Calculated properties

A-type La$_{2}$O$_{3}$, Hf-vacancy pair (HfLa–VO), charge 0, spin 1/2, on the O site with 4 La at a mean 2.39 Å, about Cs symmetry, nucleus: La with 7 O at 2.37 to 2.78 Å, 3.86 Å from the atom with the most spin | DD-PBE0 on HSE06 geometries (remark: hardly checked against measurements for such a metal; this charge is never the stable one; the orbital term is left out, and may be large; the isotropic part lacks core polarization) | ¹³⁹La isotropic hyperfine coupling constant: -9.64 MHz | anisotropic HF constant b of ¹³⁹La (defined by A∥ = a + 2b): 2.34 MHz